First-principles data

Formula & Space group & Case & Method & Result \\
\hline
trigonal B2 N1 P1(11-20) surface & P3m1 & 5.8 Å slab & HSE06@PBE & CBM depth below vacuum 4.1 eV \\
rhombohedral Mn1 N2 V1(11-20) surface & R-3m & 5.8 Å slab & DFT-PBE & magnetic moment 0.6 μB/atom \\